| compound | space group | theory | net magnetic moment [μB/atom] |
|---|---|---|---|
| rhombohedral CsAuZn₂ | R3m, no. 160 | r2SCAN+rVV10 | 0.00 |